With r2SCAN, we obtain for Y₃Ir₂In [P4/mmm, No. 123] a calculated energy gap of 0.00 eV.

Calculations on Zn₄Mn₅Te₃O₁₈ [C2/c, No. 15] with HSE06 yield a calculated energy gap of 1.95 eV.

Calculations on CsFeScTe₃ [P2₁/m, No. 11] with r2SCAN+rVV10 yield a calculated energy gap of 0.13 eV.

Calculations on TiTa(PO₄)₃ [R3c, No. 161] with HSE06 yield a calculated energy gap of 4.74 eV.

Calculations on YAu₄Sn [P6/mmm, No. 191] with r2SCAN yield a calculated energy gap of 0.00 eV.

With HSE06, we obtain for Cs₂PbZnCl₆ [Fm3̄m, No. 225] a calculated energy gap of 3.54 eV.

Calculations on NiPt [Pmma, No. 51] with HSE06 yield a calculated energy gap of 0.00 eV. Experiment gives Pt0.5Ni0.5 (alloy, disordered fcc, Fm-3m) a band gap of 0 eV (a metal, no gap).

Calculations on RbTl₂ScF₆ [P2₁/c, No. 14] with HSE06 yield a calculated energy gap of 5.74 eV.

Calculations on Li4MnNbW2O12 [P1] with r2SCAN+U yield a calculated energy gap of 0.84 eV.

With r2SCAN, we obtain for C14 TiZn₂ [P6₃/mmc, No. 194] a calculated energy gap of 0.00 eV.

Calculations on RbMgCrCl₆ [P312, No. 149] with r2SCAN+U+rVV10 yield a calculated energy gap of 2.94 eV.

With r2SCAN, we obtain for LaCuF₆ [R3̄m, No. 166] a calculated energy gap of 2.17 eV.

With r2SCAN, we obtain for Cs2Li2CeO4 [C2/m] a calculated energy gap of 2.50 eV.

Calculations on langbeinite-type Rb₂Ca₂(SO₄)₃ with HSE06 yield a calculated energy gap of 7.33 eV.

With r2SCAN, we obtain for Sc5Ru [C2/m] a calculated energy gap of 0.00 eV.

With HSE06, we obtain for Bi2MnPtO8 [Cmmm] a calculated energy gap of 0.00 eV.

Calculations on Mg₂PtCu [Fm3̄m, No. 225] with r2SCAN yield a calculated energy gap of 0.00 eV.

With HSE06, we obtain for CoNb₃Se₈ [Pmm2, No. 25] a calculated energy gap of 0.00 eV.

With r2SCAN, we obtain for NaGd2F7 [R-3m] a calculated energy gap of 5.97 eV.

With r2SCAN, we obtain for IrPd [Pmmn] a calculated energy gap of 0.00 eV.

Calculations on LaMg₉Ag₂ [I4₁/amd, No. 141] with r2SCAN yield a calculated energy gap of 0.00 eV.

Calculations on Mg₆Cu₂In [Immm, No. 71] with r2SCAN yield a calculated energy gap of 0.00 eV.

With r2SCAN+rVV10, we obtain for C₂H₉Cl₂N₅ [P2₁/c, No. 14] a calculated energy gap of 4.22 eV.

With HSE06, we obtain for MnInSn2Se4 [P2/m] a calculated energy gap of 0.00 eV.

Calculations on RbSnSeS₂ [P1̄, No. 2] with HSE06 yield a calculated energy gap of 2.17 eV.

With r2SCAN, we obtain for NaYP₄O₁₂ [P2₁/c, No. 14] a calculated energy gap of 6.54 eV.

With HSE06, we obtain for Ba₅PdAu₂O [Cmc2₁, No. 36] a calculated energy gap of 0.00 eV.

With HSE06, we obtain for TlPmGeCl₆ [P3̄1c, No. 163] (remark: 4f levels left out) a calculated energy gap of 4.44 eV.

Calculations on HoPtSn [P6̄2m, No. 189] with r2SCAN (remark: 4f levels left out) yield a calculated energy gap of 0.00 eV.

With HSE06, we obtain for NaPbCuS₂ [P2/c, No. 13] a calculated energy gap of 1.80 eV.

Calculations on Cs₃Zr₂I₉ [P6₃/mmc, No. 194] with HSE06 yield a calculated energy gap of 1.16 eV.

With HSE06, we obtain for Rb2Er2ZrS6 [C2/m] (remark: 4f levels left out) a calculated energy gap of 2.77 eV.